DFT results

* low-density amorphous InGaZnO$_4$ (4.75 g/cm³), Ga atom (bonded to 4 O; 3.21 Å from the defect) at an O vacancy holding two H (charge +2; as one H on metal and a hydroxyl; the missing O was bonded to 2 In and 1 Ga; nearest metals Ga at 1.7 Å, In at 2.0 Å, In at 2.3 Å, In at 3.6 Å and Zn at 4.6 Å): r2SCAN meta-GGA (remark: not checked against measurements; a learned potential made the glass; without the cell's charged background, about 0.2 eV higher per unit of positive charge; with the core hole its sign may differ) initial-state Ga 1s binding energy relative to the average for gallium in the defect-free film -0.16 eV, defect-induced initial-state shift in the Ga 1s binding energy of the same atom 0.13 eV
* non-crystalline Ga-Zn oxide of metal composition Ga:Zn = 5:1, Ga atom (with a share of the trapped electrons; neighbours O at 1.88, 1.92 and 1.94 Å; nearest metal Ga at 2.41 Å; 3.23 Å from the defect) at interstitial H (charge -1; as a hydroxyl; nearest metals Ga at 2.3 Å, Ga at 2.4 Å, Ga at 2.4 Å, Ga at 2.9 Å and Ga at 3.0 Å): r2SCAN meta-GGA (remark: not checked against measurements; a learned potential made the glass; metals trap two of the electrons, and in HSE06 such forms are almost never as stable as charge +1; without the cell's charged background, about 0.2 eV higher per unit of positive charge; with the core hole its sign may differ) initial-state Ga 1s binding energy relative to the average for gallium in the defect-free film -0.20 eV, defect-induced initial-state shift in the Ga 1s binding energy of the same atom -0.26 eV
* amorphous In-Ga-Zn oxide (In:Ga:Zn = 1:3:6), Ga atom (bonded to 4 O; 3.76 Å from the defect) at an O vacancy holding one H (charge -1; as H on metal; the missing O was bonded to 2 Ga and 1 Zn; nearest metals Ga at 1.8 Å, Zn at 2.0 Å, Ga at 2.4 Å, Zn at 2.5 Å and Zn at 3.1 Å): r2SCAN meta-GGA (remark: not checked against measurements; a learned potential made the glass; it may ionize in a larger cell; metals trap two of the electrons, and in HSE06 such forms are almost never as stable as charge +1; without the cell's charged background, about 0.2 eV higher per unit of positive charge; with the core hole its sign may differ) initial-state Ga 1s binding energy relative to the average for gallium in the defect-free film -0.10 eV, defect-induced initial-state shift in the Ga 1s binding energy of the same atom -0.08 eV
* amorphous Ga2O3, Ga atom (bonded to 4 O; 3.81 Å from the defect) at an O vacancy holding one H (charge +1; as H on metal; the missing O was bonded to 3 Ga; nearest metals Ga at 1.7 Å, Ga at 1.8 Å, Ga at 2.4 Å, Ga at 3.0 Å and Ga at 3.1 Å): r2SCAN meta-GGA (remark: not checked against measurements; a learned potential made the glass; includes a lasting rearrangement of the glass; without the cell's charged background, about 0.2 eV higher per unit of positive charge; with the core hole its sign may differ) initial-state Ga 1s binding energy relative to the average for gallium in the defect-free film 0.00 eV, defect-induced initial-state shift in the Ga 1s binding energy of the same atom 0.14 eV